Calculated properties

formula, symmetry, case, functional, remark, result
HfTi3Si4, P21/m, "ε_[100] = -1.5%, uniaxial", LAK, -, density of states within about 0.4 eV of the Fermi level 0.333 states/eV per atom
HfMo3Te8, Pm, -, vdW-DF-cx, -, density of states within about 0.4 eV of the Fermi level 0.520 states/eV per atom
Ga3B3N5As, P3m1, at 0.5 GPa, DFT (LDA), -, density of states within about 0.4 eV of the Fermi level 0.118 states/eV per atom
Nb8Ni2GaSi, P422, -, DFT-PBEsol, -, density of states within about 0.4 eV of the Fermi level 0.847 states/eV per atom
NiO, -, free-standing 2D crystal, rSCAN, -, density of states within about 0.4 eV of the Fermi level 0.451 states/eV per atom
Mo5B2Si, I4/mcm, at 10 GPa, AM05, -, density of states within about 0.4 eV of the Fermi level 0.589 states/eV per atom
WGeSi, Amm2, "uniaxial [010] strain of +2%, laterally clamped", DFT-PBE, doubtful, density of states within about 0.4 eV of the Fermi level 0.206 states/eV per atom
La2CoO4, Cmce, relaxed from Cmc2_1, TPSS, doubtful, density of states within about 0.4 eV of the Fermi level 0.206 states/eV per atom; spin polarisation near the Fermi level -45.69 %
Mo2Pt4NiSi5, Pm, "ε_[001] = -2%, uniaxial", DFT-r2SCAN, -, "density of states within about 0.4 eV of the Fermi level 0.447 states/eV per atom; energy relative to the unstrained cell 3.713 meV/atom; uniaxial stress, positive in tension -3.970 GPa"
Ga3Al3N4P2, Cm, "-3.6% biaxial strain in the (001) plane, other dimensions held", rev-vdW-DF2, -, density of states within about 0.4 eV of the Fermi level 0.037 states/eV per atom
Pt2SSe3, P3m1, -, DFT-r2SCAN, -, density of states within about 0.4 eV of the Fermi level 0.195 states/eV per atom
ZrP2, Pnma, -, DFT-PBEsol, -, density of states within about 0.4 eV of the Fermi level 0.177 states/eV per atom
Sn4GeSi7, Cm, "ε_[010] = +1%, uniaxial", DFT-PBEsol, -, "density of states within about 0.4 eV of the Fermi level 0.151 states/eV per atom; energy relative to the unstrained cell 0.435 meV/atom; uniaxial stress, positive in tension 0.703 GPa"
Rh3PtNi2Al6, P4mm, "biaxial ε_∥ = -1.5%, (001) plane", AM05, -, "density of states within about 0.4 eV of the Fermi level 0.369 states/eV per atom; energy relative to the unstrained cell 2.068 meV/atom; mean in-plane stress, positive in tension -1.882 GPa"
ZrTiSi4, P2/c, -, AM05, -, density of states within about 0.4 eV of the Fermi level 0.358 states/eV per atom
NiAs-type CrTe, -, spin-restricted, DFT-PBE, -, density of states within about 0.4 eV of the Fermi level 1.109 states/eV per atom
HfZrTiN3, P3m1, +0.8% biaxial strain in the (0001) plane, DFT-r2SCAN, -, "density of states within about 0.4 eV of the Fermi level 0.347 states/eV per atom; energy relative to the unstrained cell 2.173 meV/atom; mean in-plane stress, positive in tension 4.023 GPa"
Fe3TlTe3, P63/m, +1% uniaxial strain along [0001], DFT-PBEsol, -, "density of states within about 0.4 eV of the Fermi level 0.658 states/eV per atom; spin polarisation near the Fermi level 34.19 %; largest spin moment on one atom 2.073 μB; energy relative to the unstrained cell 0.469 meV/atom; uniaxial stress, positive in tension 0.821 GPa"
PbSiGe2, P-4m2, "ε_[110] = -1%, uniaxial", DFT-PBEsol, -, "density of states within about 0.4 eV of the Fermi level 0.150 states/eV per atom; energy relative to the unstrained cell 0.526 meV/atom; uniaxial stress, positive in tension -0.607 GPa"
LuCo4B, P6/mmm, magnetic ordering: ferromagnetic, DFT-PBE, -, density of states within about 0.4 eV of the Fermi level 1.117 states/eV per atom; spin polarisation near the Fermi level -52.83 %; largest spin moment on one atom 1.588 μB
Nb3CrO8, Immm, -, DFT-PBE, -, density of states within about 0.4 eV of the Fermi level 0.365 states/eV per atom; spin polarisation near the Fermi level -32.48 %; largest spin moment on one atom 2.665 μB
Hf6TaB7, C2/m, in the unit cell of Hf6TaC7, RPBE, -, density of states within about 0.4 eV of the Fermi level 0.433 states/eV per atom
Pt5Pd3Si8, Pm, at 3 GPa, DFT-PBE, -, density of states within about 0.4 eV of the Fermi level 0.249 states/eV per atom
BaWP2O8, C2/m, -, LAK, doubtful, density of states within about 0.4 eV of the Fermi level 0.467 states/eV per atom
CSi2, C2/m, -, LAK, -, density of states within about 0.4 eV of the Fermi level 0.267 states/eV per atom
Hf2SSeTe2, P3m1, "P3m1 chemical order, 40% hetero-pairs", PBE+D3(BJ), -, density of states within about 0.4 eV of the Fermi level 0.224 states/eV per atom; energy relative to the P3m1 order with 20% unlike pairs -1.079 meV/atom
TaSiC2, P3m1, -, DFT-PBE, -, density of states within about 0.4 eV of the Fermi level 0.312 states/eV per atom
HfNbN2, P-6m2, -, DFT-r2SCAN, -, density of states within about 0.4 eV of the Fermi level 0.352 states/eV per atom
WAsI, Pm, -, vdW-DF-C09, -, density of states within about 0.4 eV of the Fermi level 0.509 states/eV per atom
HfW2TiO8, Cmm2, "biaxial ε_∥ = +1.5%, (001) plane", DFT-r2SCAN, -, density of states within about 0.4 eV of the Fermi level 0.348 states/eV per atom
TiMn6Al3As3, P-6m2, -, DFT-PBEsol, -, density of states within about 0.4 eV of the Fermi level 0.703 states/eV per atom; spin polarisation near the Fermi level 12.10 %; largest spin moment on one atom 1.987 μB
TaNb5C2N4, C2/m, +0.8% biaxial strain in the (010) plane, DFT-r2SCAN, -, "density of states within about 0.4 eV of the Fermi level 0.346 states/eV per atom; energy relative to the unstrained cell 2.436 meV/atom; mean in-plane stress, positive in tension 4.445 GPa"